DFT results

* non-crystalline InGaZnO₄ formed by cooling at 3 kelvin per picosecond, O atom (bonded to 2 Ga and 1 Zn; 2.99 Å from the defect) at an O vacancy (charge +2; the missing O was bonded to 1 In, 1 Ga and 2 Zn; nearest metals Zn at 2.2 Å, In at 2.5 Å, Ga at 2.7 Å, Zn at 3.0 Å and In at 3.5 Å): HSE06 on r²SCAN geometries (remark: such values missed their lab check; a learned potential made the glass; includes a lasting rearrangement of the glass) ¹⁷O NMR quadrupolar coupling parameter C_Q 4.61 MHz
* the reaction cyclo[CCHCHCHCHCH]* → cyclo[CCCHCHCHCH]* + H* on Ru(10-11): RPBE//rev-vdW-DF2 energy barrier for the surface reaction from the adsorbed initial state 0.50 eV